Computed values

compound; space group; case; theory; distance between Au and its nearest neighbor P in the +1 charge state [Å]
cubic InP; F-43m, #216; Auᵢ; r²SCAN+rVV10; 2.49